Calculated properties

Within r2SCAN meta-GGA, an extra Ni atom in densified amorphous SiO2 (charge 0, mean over cells' lowest sites) (remark: this method missed its lab check; the glass is a bond-switching model) is found to have a distance between Ni and the closest atom of 1.81 Å.
an Ni atom inserted into amorphous Y₂O₃ (charge state +2, ground-state site in each structural model, averaged over models) was studied in r2SCAN meta-GGA (remark: this method missed its lab check; a learned potential made the glass), where its distance between Ni and the closest atom equals 1.88 Å.
Within r2SCAN meta-GGA, Ni_In at the P core of the 30° Shockley partial dislocation in indium monophosphide (F4̄3m, #216) (Burgers vector 1/6⟨112⟩, line along ⟨110⟩, glide plane (111), core structure: glide set, with its core atoms paired along the line, one defect per 16.7 Å of line) is found to have a d_NN(Ni) at the dislocation core, q = -1 of 2.27 Å, a Loewdin partial charge of the nickel atom at the dislocation core, for overall defect charge -1 of 0.82 e, a Hirshfeld μ(Ni), core site, charge state -1 of 1.24 Bohr magnetons, a distance of the lowest-energy site from the dislocation core centre, charge state -1 of 2.1 Å and an excess Voronoi volume of its most stable site in the clean dislocation core, for charge state -1 of 0.2 %.